Calculations on the (101) surface plane of CuO (#131) (7.6 Å thick film) with BLYP yield a work function of 5.20 eV. In experiments on CuO (tenorite, C2/c), the work function is 5.3 eV.
Calculations on the (10-10) surface of CdS (P63mc) (3.6 Å film) with WC yield a surface energy γ of 0.38 J m-2.
Calculations on a neutral Sb vacancy in YPtSb (F-43m) (24-atom cell, from the pure elements) with PBE (remark: doubtful: it includes the strain energy of another functional's geometry) yield a defect formation energy of 3.33 eV.
With PBEsol, we obtain for the (11-20) surface of Sc2O3 (R-3) (10.7 Å film) a conduction band minimum below the vacuum level of 2.76 eV.
Calculations on Ba₂ZrRuO₆ (#225) with PBEsol yield a D(E) averaged from about 0.4 eV below to about 0.4 eV above EF of 0.300 states/eV per atom, a degree of spin polarisation around EF of -55.96 % and a highest spin moment of any atom of 1.370 μ_B.
With PBEsol+D3, we obtain for Bi₃SbTe₆ (#8) a reciprocal of the direction-averaged inverse hole effective mass of 0.132 m_e.
Calculations on a nanosheet of W₂MoS₄Se₂ with WC yield a reciprocal of the direction-averaged inverse hole effective mass of 0.473 m_e.
With AM05, we obtain for the (110) surface plane of tetragonal WSi₂ (11.3 Å thick film) (remark: doubtful: it includes the strain energy of another functional's geometry) a surface energy γ of 2.57 J m-2.
With PBEsol, we obtain for Al₂NP (#166) a unit-cell parameter a of 3.137 angstrom, a c lattice constant of 16.62 angstrom, a density ρ of 3.481 g/cm³, a mean nearest-neighbour distance of 2.218 angstrom and a smallest interatomic separation of 2.149 angstrom.
With rev-vdW-DF2, we obtain for a neutral vacant H site (Vac_H) in HAlO₂ (#36) (32-atom supercell) an average nearest-neighbor outward relaxation at the defect site of 0.081 angstrom and a maximum displacement of a host atom from its unrelaxed position of 0.159 angstrom.
Calculations on MgZnCdHgSe₄ (#6) with MACE-MPA-0 (machine-learned potential) yield a compression modulus of 44 GPa.
With PBEsol, we obtain for the (110) surface plane of FeCoNi (#107) (6.9 Å thick film) a D(E) averaged from about 0.2 eV below to about 0.2 eV above EF of 1.151 states/eV per atom, a degree of spin polarisation around EF of -71.13 % and a highest spin moment of any atom of 2.885 μ_B.